Tl3AuTeO5 [P-1] / r2SCAN+rVV10 / E_compound − E_competing phases 44 meV/atom
triclinic Pt2Ir3Ni4Ta3 [P-1] / r2SCAN meta-GGA / E_compound − E_competing phases 23 meV/atom
monoclinic Pd3SeS3Cl2 [Cm] / r2SCAN+rVV10 / E_compound − E_competing phases 33 meV/atom
orthorhombic NiK2As2 [Cmcm] / r2SCAN meta-GGA / E_compound − E_competing phases -26 meV/atom